Simulation summary

When SrCa2O3 [P-3m1] (at 6 GPa) is calculated with DFT (PBEsol) (remark: without LO-TO splitting), the highest optical phonon frequency at Γ is 520 1/cm.